Formula & Symmetry & System & Functional & Remark & Result \\
\hline
aqueous-phase Si–O bond scission via O-attack of NH2OH on the SiO2 model cluster Si(OSiH3)2(OH)-OSiH3 & - & 3 additional explicit water molecules, 1 M etchant, associative mechanism & ωB97M-V/SMD//B3LYP-D4 & this method missed its lab check & effective activation Gibbs energy at 25 °C (maximum rise above the lowest preceding minimum, reactants included) 88.7 kJ/mol; log10 of the Eyring rate constant per bond (s⁻¹) at 25 °C and 1 M etchant -2.7; Eyring log(k2/M⁻¹ s⁻¹) per bond at 25 °C and infinite dilution -2.7 \\
dissociation of [Cu(C2H4NO2)(H2O)4]⁺ into [Cu(C2H4NO2)(OH)(H2O)2], H2O and H⁺ in water & - & ligand, in any protonation state: glycinate & r2SCAN-D4/SMD//B3LYP-D4 with 12 explicit outer waters & the same calculation in ωB97M-V/SMD missed its lab check; the method's mean absolute error on like measurements is 2.6 log units & dissociation constant (pKa, 25 °C) 3.9 \\
rock salt AlN with Sc on 37.5% of the cation sites & - & stress-free, one quasi-random Al30Sc18N48 cell & DFT-r2SCAN & the same calculation in r2SCAN+rVV10 missed its lab check & ΔE relative to wurtzite 120.5 meV per formula unit \\
amorphous Ta2O5 film surface with an areal OH density of 4.7/nm² & - & reaction O-H* + Ru(C6H6)(chd) → O-Ru(C6H6)(chd·H)* (Ru(C6H6)(chd) = (benzene)(1,3-cyclohexadiene)ruthenium), at a gas pressure of 10 Pa, in a 1.27 nm² simulation cell & transition-state theory on ωB97M-V//r2SCAN+rVV10 & r2SCAN+rVV10 missed its lab check on sticking probabilities; a lower path may exist; one patch of a glass that a learned potential made; the path runs on past a lower product; the product can fall back, so it assumes a further step that takes 1 s; the slab has a lower form & log10 of the site-normalized net reaction rate in s⁻¹ at 150 °C, with competing channels neglected -6.5; log10 of the site-normalized net reaction rate in s⁻¹ at 250 °C, with competing channels neglected -7.4; log10 of the site-normalized net reaction rate in s⁻¹ at 350 °C, with competing channels neglected -8.6; log10 of the site-normalized net reaction rate in s⁻¹ at 450 °C, with competing channels neglected -9.4 \\
gaseous Ta(OMe)3⁻ & - & doublet, anion of: trimethoxotantalum & ωB97X-D3(BJ) & the ion is at best metastable & smallest tantalum–oxygen internuclear separation (central atom to ligand) 1.917 Å; largest Ta–O separation between centre and ligand 1.983 Å; O-Ta-O bond angle (min.) 102 degrees; θ_max(O–Ta–O) 155 degrees \\
amorphous-phase Ga2O3 & - & O atom (bonded to 3 Ga at 1.85 to 1.90 Å), sample 4, generated by quenching, no defect introduced & DFT-r2SCAN & such values missed their lab check; a learned potential made the glass & ¹⁷O C_Q 6.04 MHz; quadrupolar asymmetry 0.23 \\
Si0.5Ge0.5(100)-(2×1), with one H on each dimer atom & - & O atom (in O2; bonded to O, and to Si of the surface; one of 2 alike) of reacted O2 (inserted into a surface Si-Si bond), coverage 0.82 per nm² & r2SCAN on r2SCAN+rVV10 geometries & one random arrangement of the alloy; other products may be lower; less sure, as electrons probably drifted into a level that the hole pulls down & Q_Bader of O (final state, incl. core-hole charge) -0.56 e; ΔN_Bader of the adsorbate (core-hole state minus ground state, overestimates charge transfer) 0.62 \\
niobium carbide & Fm-3m, cubic & (100) face, C site 2.23 Å under the highest surface atom, optimized 1×1 slab, 15.7 Å thick, cut between layers with spacing d = 2.24 Å, Nb + C termination at both top and bottom & DFT-r2SCAN & - & outward displacement from the ideal bulk position 0.02 Å; magnitude of the lateral shift from the unrelaxed bulk position 0.00 Å; Bader charge -1.82 e; shortest carbon-niobium distance 2.053 Å \\
quartz (silica) & P3_221, trigonal & oxygen vacancy (V_{O}), ground-state configuration in each charge state & DFT-r2SCAN & not checked against measurements & Ω_rel at q = 0 -8.4 Å³; dE_f/dε for biaxial strain in the (001) plane, tension positive, q = 0 29 meV/%; strain derivative of the defect formation energy for uniaxial stress along [100] (tensile strain positive), charge state 0, minimum over defect orientations -1 meV/%; maximum ∂E_form/∂ε over orientations, uniaxial tension along [100] with lateral relaxation, charge state 0 38 meV/% \\
amorphous-phase InGaZnO4 & - & Ga atom (neighbours O at 1.86, 1.92, 1.94 and 1.96 Å; H at 1.65 Å; nearest metal Zn at 2.81 Å; 1.65 Å from the defect) at interstitial H (charge -1; as H on metal; nearest metals Ga at 1.7 Å, Zn at 1.7 Å, Zn at 2.8 Å, Ga at 3.1 Å and Zn at 3.2 Å) & DFT-r2SCAN & such values missed their lab check; a learned potential made the glass; usually not the lowest form at this charge & C_Q(⁷¹Ga) 6.5 MHz; quadrupolar asymmetry 0.43 \\
tetragonal (P42/nmc) HfO2 with Y on 12.5% of the cation sites, Ge on 6.25% of the cation sites and compensating vacancies on 3.12% of the O sites & - & stress-free, one quasi-random Hf26Y4Ge2O62 cell & r2SCAN+rVV10 & the tetragonal cell is distorted, and is tetragonal only on average & volume/cation 33.24 Å³ \\
clean Mo(110) & - & reaction [C4H9O3P]H* + Ru(EtCp)2 → [C4H9O3P]Ru(EtCp)* + EtCpH (Ru(EtCp)2 = bis(ethylcyclopentadienyl)ruthenium) at a full inhibitor layer of butylphosphonic acid (bound by BuPO3H2 → PC4H10O3* + ½ H2; 5.9 per nm²), at a gas pressure of 10 Pa, in a 1.54 nm² simulation cell & transition-state theory on rev-vdW-DF2//r2SCAN+rVV10 & not checked against measurements; a structure isn't fully relaxed; from a constrained structure, not a true saddle; with estimated vibrations & Arrhenius activation energy of the reaction from the adsorbed state at 250 °C 7.86 eV; log10(k/s⁻¹) from the adsorbed state at 250 °C -62.8; log10 of the reaction probability at 250 °C -77.8 \\
O adsorbed on clean NiAl(110), coverage 8.7 nm⁻² & - & reaction H2O(g) → O(surface) + H2(g), 0.92 nm² surface cell & rev-vdW-DF2//r2SCAN+rVV10 & r2SCAN+rVV10 missed its lab check; a rebuilt layer, which a real surface needn't reach; r2SCAN+rVV10's magnetism here may be an artefact & average reaction energy from zero to this coverage -1.29 eV \\
TiN (100), bare & - & reaction MoOCl4 → MoOCl3* + Cl* at a full inhibitor layer of pyridine (bound by pyridine → C5H4N* + ½ H2; 4.5 per nm²), at a gas pressure of 10 Pa, in a 1.78 nm² simulation cell & transition-state theory on optB88-vdW//r2SCAN+rVV10 & not checked against measurements; a product has no bond to the surface, and might desorb; each molecule is taken to wait as the bound ion; its electronic state is in doubt; with estimated vibrations & log10 kr (reverse reaction, kr in s⁻¹) at 400 °C 7.4 \\
bare monoclinic HfO2(-111) & - & one impact of a neutral 50 eV Ne atom, incident along the normal, aimed at a point 0.1 Å from the highest Hf atom, on a line that passes 1.69 Å from O at the top and 0.10 Å from Hf 0.9 Å below the top, slab at 0 K, depths below the host's highest atom, negative above it & r2SCAN molecular dynamics & the pseudopotentials make the closest collision's repulsion too high; one trajectory, not a mean & ΔE_pot at 19 fs 3.25 eV; ΔE_pot at 22.8 fs 1.72 eV; ΔE_pot at 26.5 fs 2.71 eV; ΔE_pot at 30.2 fs 3.66 eV; ΔE_pot at 72.2 fs 10.46 eV; ΔE_pot at 113.2 fs 12.42 eV \\
the first transition state in the aqueous cleavage of the Si-C bond of Si(CH2SiH3)2(OH)-CH2SiH3 (a cluster model of SiC or SiCO) by OH⁻ & - & 3 further explicit waters, etchant at 1 mol/L, associative path; at this point: Si-O forms & B3LYP-D4/C-PCM & - & length of the Si–C bond to the leaving group 1.883 Å; magnitude of the imaginary vibrational frequency 130 cm^-1; forming Si–O bond distance 2.458 Å; bond angle between the attacking and departing groups 81 degrees \\